Formula & Space group & Case & Functional & Calculated band gap E_g [eV] \\
\hline
Mo5 N6 W1 & C2/m & +3% uniaxial strain along [001], other dimensions held & PBEsol & 0.00 \\
TaPtSe2Te2 & P3m1 & - & r2SCAN & 0.00 \\
Bi1 In2 Sb1 Te6 & - & two-dimensional structure, +1% uniaxial strain along a shortest lattice vector & HSEsol & 0.32 \\
ordered TiS1.5Se0.5 & - & two-dimensional structure, +2% uniaxial strain along a shortest lattice vector, other dimensions held & PBE & 0.62 \\
ordered LiTa0.5Nb0.5Se3 & P4/m & - & HSE06 & 0.00 \\
P4 Si3 & P6_3/m & at 1 GPa & optB88-vdW & 0.00 \\
MgZn7O8 & Amm2 & - & HSE06 & 2.66 \\
Al3 La2 O9 Y1 & Cmmm & - & LDA & 3.15 \\